[MS0] Pd3InCu2 (P-3m1): density of states within about 0.2 eV of the Fermi energy = 0.559 states/eV per atom
[PBEsol] tetragonal Ti2CuB2 (P4/mbm): density of states within about 0.2 eV of the Fermi energy = 0.555 states/eV per atom, polycrystalline shear modulus in the Voigt-Reuss-Hill approximation = 124.8 GPa, Hill-averaged Young's modulus = 311.9 GPa, C11 = 300.2 GPa, C12 = 131.1 GPa, C13 = 180.3 GPa
[TM] tetragonal W5Cu (P4/mmm): density of states within about 0.2 eV of the Fermi energy = 0.565 states/eV per atom
[vdW-DF-C09] tetragonal BaZn2AgGe (I4mm): density of states within about 0.2 eV of the Fermi energy = 0.386 states/eV per atom
[HSE06] tetragonal Ta2WAl (P4/mmm): density of states within about 0.2 eV of the Fermi energy = 0.364 states/eV per atom, average electron speed at the Fermi level = 4.258 10⁵ m/s
[optB86b-vdW] orthorhombic W2PtNi (Pmm2): density of states within about 0.2 eV of the Fermi energy = 0.703 states/eV per atom, average electron speed at the Fermi level = 3.679 10⁵ m/s
[MS1] blue gold (AuIn2), +1.6% uniaxial deformation along [111]: density of states within about 0.2 eV of the Fermi energy = 0.328 states/eV per atom, average electron speed at the Fermi level = 11.70 10⁵ m/s, longitudinal stress in uniaxial tension (+) or compression (−) = 0.561 GPa
[HSE06] tetragonal CaLi2Zn2 (I4/mmm): density of states within about 0.2 eV of the Fermi energy = 0.442 states/eV per atom
[r²SCAN] TaW3Mo4 (Pmmm), +1.5% biaxial strain in the (100) plane: density of states within about 0.2 eV of the Fermi energy = 0.506 states/eV per atom, mean in-plane normal stress in the tension-positive convention = 7.871 GPa
[HSE06] orthorhombic W2IrCo (Pmmm): density of states within about 0.2 eV of the Fermi energy = 0.375 states/eV per atom, average electron speed at the Fermi level = 7.490 10⁵ m/s
[PBEsol] trigonal Li3ScBi2 (P-3m1), cell parameters taken from Li3TbBi2: density of states within about 0.2 eV of the Fermi energy = 0.171 states/eV per atom
[WC] Hf2MnIr (Fm-3m): density of states within about 0.2 eV of the Fermi energy = 0.282 states/eV per atom
[SCAN] tetragonal Nb2W (I4/mmm): density of states within about 0.2 eV of the Fermi energy = 0.953 states/eV per atom, average electron speed at the Fermi level = 5.275 10⁵ m/s
[PBEsol] Ir7In (Fm-3m): density of states within about 0.2 eV of the Fermi energy = 0.749 states/eV per atom, polycrystalline shear modulus in the Voigt-Reuss-Hill approximation = 185.8 GPa, Hill-averaged Young's modulus = 470.4 GPa, C11 = 515.6 GPa, C12 = 244.2 GPa, C44 = 229.4 GPa
[r2SCAN+rVV10] tetragonal YNi2Al (P4/mmm): density of states within about 0.2 eV of the Fermi energy = 0.580 states/eV per atom, average electron speed at the Fermi level = 4.831 10⁵ m/s
[BLYP] tetragonal Zr4PdZn (P4/mmm): density of states within about 0.2 eV of the Fermi energy = 0.695 states/eV per atom
[vdW-DF2] tetragonal Ba2Ga (I4/mmm): density of states within about 0.2 eV of the Fermi energy = 0.808 states/eV per atom, average electron speed at the Fermi level = 4.395 10⁵ m/s
[PBEsol] MgPt (P4/mmm): density of states within about 0.2 eV of the Fermi energy = 0.229 states/eV per atom
[rMS-RPBEl] tetragonal Y2NiZn (P4/mmm): density of states within about 0.2 eV of the Fermi energy = 0.635 states/eV per atom
[mTASK] hexagonal Li2AuCuTe2 (P-6m2): density of states within about 0.2 eV of the Fermi energy = 0.018 states/eV per atom
[HSE06] IrGe (Pnma): density of states within about 0.2 eV of the Fermi energy = 0.394 states/eV per atom
[PBEsol+SOC] BaCdSn (P63/mmc): density of states within about 0.2 eV of the Fermi energy = 0.225 states/eV per atom
[r²SCAN] Au5Pb (R32): density of states within about 0.2 eV of the Fermi energy = 0.279 states/eV per atom
[GFN1-xTB (tight binding)] orthorhombic Si2CGe (Pmm2), -2.25% axial strain along [010] at fixed cross-section: density of states within about 0.2 eV of the Fermi energy = 0.093 states/eV per atom, strain energy = 4.486 meV atom⁻¹, longitudinal stress in uniaxial tension (+) or compression (−) = -3.986 GPa